Simulation summary

formula	symmetry	method	volume [Å³/atom]
ZnGaSi2P4	R-3m, rhombohedral	r2SCAN+rVV10	15.7